Calculations on an ultrathin sheet of orthorhombic Sb2Se3 [Pnma] (4 layers thick) with PBE+D3(BJ) yield a cleavage energy Ecl of 0.55 J/m^2.
With DFT-LDA, we obtain for an ultrathin sheet of graphite (C) [P6_3/mmc] (1-layer slab) a cleavage energy Ecl of 0.15 J/m^2.
Calculations on an ultrathin sheet of orthorhombic RuFeCTe [Pmn2_1] (1-layer slab) with PBE+D3(BJ) yield a cleavage energy Ecl of 0.62 J/m^2.
Calculations on an ultrathin sheet of monoclinic SnGeS2Se2 [Pm] (2 layers thick) with r2SCAN+D3(BJ) yield a cleavage energy Ecl of 0.32 J/m^2.
Calculations on an ultrathin sheet of monoclinic ordered HfTe1.5S1.5 [Pm] (3 layers thick) with PBE+D3(BJ) (remark: doubtful) yield a cleavage energy Ecl of 0.30 J/m^2.
With PBE+D3(BJ), we obtain for an ultrathin sheet of monoclinic In4Ga2Se5S [Cm] (1-layer slab) a cleavage energy Ecl of 0.31 J/m^2.
Calculations on an ultrathin sheet of alpha-SnO [P4/nmm] (3 layers thick) with PBE+D3(BJ) yield a cleavage energy Ecl of 0.58 J/m^2.
With r2SCAN+rVV10, we obtain for a sheet of CdCl2-type CoCl2 [R-3m] (1 layer) a cleavage energy Ecl of 0.22 J/m^2.
With PBE+D3(BJ), we obtain for an ultrathin sheet of rhombohedral MoS2 (1-layer slab) a cleavage energy Ecl of 0.53 J/m^2.
Calculations on an ultrathin sheet of monoclinic AsPS3 [P2_1/c] (4 layers thick) with PBE+D3(BJ) yield a cleavage energy Ecl of 0.37 J/m^2.
With PBEsol+D3, we obtain for an ultrathin sheet of monoclinic BiSbS3 [C2/m] (2 layers thick) (remark: doubtful: it includes the strain energy of another functional's geometry) a cleavage energy Ecl of 0.47 J/m^2.
Calculations on an ultrathin sheet of trigonal HfSTe [P3m1] (5 layers thick) with PBE+D3(BJ) yield a cleavage energy Ecl of 0.45 J/m^2.
With PW91, we obtain for a sheet of PtS2 [P-3m1] (1 layer) (remark: doubtful: it includes the strain energy of another functional's geometry) a cleavage energy Ecl of -0.18 J/m^2.
With SevenNet-l3i5+D3(BJ) (machine-learned potential), we obtain for a sheet of In2SeS [Cm] (2 layers) a cleavage energy Ecl of 0.27 J/m^2.
Calculations on an ultrathin sheet of monoclinic ordered Bi2Se0.5S2.5 [Pm] (3 layers thick) with PBE+D3(BJ) yield a cleavage energy Ecl of 0.37 J/m^2.
With PBE+D3(BJ), we obtain for an ultrathin sheet of 1T-SnSSe (3 layers thick) a cleavage energy Ecl of 0.36 J/m^2.
With MACE-MPA-0+D3(BJ) (machine-learned potential), we obtain for a sheet of Sn2S3Se [Pmc21] (1 layer) a cleavage energy Ecl of 0.37 J/m^2.
Calculations on a sheet of 1T-TiSe2 [P-3m1] (1 layer) with PBE+D3(BJ) yield a cleavage energy Ecl of 0.57 J/m^2.
Calculations on an ultrathin sheet of rhombohedral Bi2S3 [R-3m] (3 layers thick) with DFT-LDA yield a cleavage energy Ecl of 0.28 J/m^2.
Calculations on an ultrathin sheet of rhombohedral MoSTe [R3m] (1-layer slab) with PBE+D3(BJ) yield a cleavage energy Ecl of 0.69 J/m^2.
Calculations on an ultrathin sheet of orthorhombic ordered Zr0.75Hf0.25Se2 [Pmm2] (1-layer slab) with PBE+D3(BJ) yield a cleavage energy Ecl of 0.39 J/m^2.
With rev-vdW-DF2, we obtain for an ultrathin sheet of monoclinic ordered GeS0.5Se0.5 [P2_1/m] (1-layer slab) (remark: doubtful) a cleavage energy Ecl of 0.50 J/m^2.
With PBE+D3(BJ), we obtain for an ultrathin sheet of 2H-LaBr2 (2 layers thick) a cleavage energy Ecl of 0.25 J/m^2.
Calculations on a sheet of HfZrSe4 [C2/m] (3 layers) with PET-OMAD-S+D3(BJ) (machine-learned potential) yield a cleavage energy Ecl of 0.79 J/m^2.